At the a mean-field microkinetic model on optB88-vdW//rev-vdW-DF2 (worse than guessing on published processes) level, thermal ALD cycle [RhCl(PF3)2]2/purge/SiH4/purge for Rh growth on Rh(111) (doses: 10 Pa for 2 s then 100 Pa for 10 s, with 5 s purges) (remark: this model missed its lab check; some by-products' volatility is assumed; self-limited growth, with solid Rh5Si3 favoured) shows a net areal density of Rh atoms added per cycle at 100 °C of 28 atoms/nm².